{"formula": "CaCO3", "sg": "Pnma, no. 62", "xc": "HSE06@PBE", "theoretical band-gap energy [eV]": 6.93}
{"formula": "yttrium scandium gallium nitride YScGa2N4", "sg": "Cm, no. 8", "case": "same cell size and shape as YScAl2N4", "xc": "DFT (LDA)", "CBM effective mass [m_0]": 0.37}
{"formula": "BaVO2S", "sg": "Pmm2, no. 25", "case": "nonmagnetic calculation", "xc": "PBE+U", "remark": "doubtful", "mean density of states in a window of roughly ±0.4 eV centred on EF [states/eV per atom]": 0.558}
{"formula": "ordered Ge0.5Si0.5O2", "sg": "Cmmm, no. 65", "xc": "WC", "V/N [A^3/atom]": 8.8}